Formula, System, Theory, Remark, Energy above the polar orthorhombic phase (Pca2_1) [meV per formula unit]
"HfO2:Gd,F (P21/c monoclinic) with 6.25% cation-site Gd and 3.12% anion-site F", "cell and ions relaxed to zero stress, single Hf30Gd2O62F2 SQS cell", r²SCAN+rVV10, not checked against measurements, -32.8
antipolar orthorhombic (Pbca) ZrO2 with La on 6.25% of the cation sites and Cl on 3.12% of the anion sites, "stress-free, one quasi-random Zr30La2O62Cl2 cell", DFT (r2SCAN), not checked against measurements, -10.7
non-polar orthorhombic (Pbcn) Hf0.5Zr0.5O2 with N on 3.12% of the anion sites and F on 3.12% of the anion sites, "cell and ions relaxed to zero stress, single Hf16Zr16O60N2F2 SQS cell", DFT (r2SCAN), not checked against measurements, 68.8
"Mg/W-codoped Hf0.5Zr0.5O2 in the antipolar Pbca phase, 3.12 cation% Mg and 3.12 cation% W", "cell and ions relaxed to zero stress, single Hf15Zr15MgWO64 SQS cell", DFT (r2SCAN), not checked against measurements, -11.7
"tetragonal P42/nmc Hf0.5Zr0.5O2 with Sc and W substituting 6.25% and 3.12% of the cations, respectively", "cell and ions relaxed to zero stress, single Zr15Hf14Sc2WO64 SQS cell", DFT-PBEsol, the same calculation in r2SCAN+rVV10 missed its lab check, 43.1
"O-deficient, Pr-doped monoclinic Hf0.5Zr0.5O2 (P21/c), 6.25% of cation sites holding Pr and 1.56% of O sites empty for charge neutrality", "cell and ions relaxed to zero stress, single Hf15Zr15Pr2O63 SQS cell", HSE06 on r²SCAN+rVV10 geometries, not checked against measurements, -43.1
tetragonal (P42/nmc) ZrO2 with Tb on 12.5% of the cation sites and compensating vacancies on 3.12% of the O sites, "stress-free, one quasi-random Zr28Tb4O62 cell", DFT-PBEsol, the same calculation in r2SCAN+rVV10 missed its lab check; a more distorted form of the stress-free polar phase is lower, -49.5
Sr/Ta co-doped orthorhombic Pbcn Hf0.5Zr0.5O2 with 3.12% Sr and 6.25% Ta on the cation sites, "cell and ions relaxed to zero stress, single Zr15Hf14Ta2SrO64 SQS cell", r²SCAN+rVV10, not checked against measurements, 79.7
"antipolar orthorhombic (Pbca) HfO2 with La on 6.25% of the cation sites, compensating vacancies on 1.56% of the O sites and uncompensated vacancies on 1.56% of the O sites", "stress-free, one quasi-random Hf30La2O62 cell", DFT (LDA), not checked against measurements, -12.6
"Al/Cl co-doped ZrO2 (antipolar o-phase, Pbca, 3.12% Al on cation sites, 1.56% Cl on anion sites)", "cell and ions relaxed to zero stress, single Zr31AlO63Cl SQS cell", DFT (r2SCAN), not checked against measurements, 3.2
tetragonal (P42/nmc) ZrO2 with Mg on 6.25% of the cation sites and Nb on 12.5% of the cation sites, "stress-free, one quasi-random Zr26Nb4Mg2O64 cell", HSE06 on r²SCAN+rVV10 geometries, the same calculation in r2SCAN+rVV10 missed its lab check, 22.5
"monoclinic (P21/c) HfO2 with La on 3.12% of the cation sites, Y on 3.12% of the cation sites and compensating vacancies on 1.56% of the O sites", "stress-free, one quasi-random Hf30LaYO63 cell", r²SCAN+rVV10, not checked against measurements, -24.5